{"compound": "single-layer MoSSe (S side down)/Tl (10-10) interface", "method": "r2SCAN+rVV10 with HSE06 band edges", "remark": "this method failed a lab check: a barrier's change between two contacts, against spectra", "electron barrier [eV]": 0.187, "hole barrier [eV]": 1.76}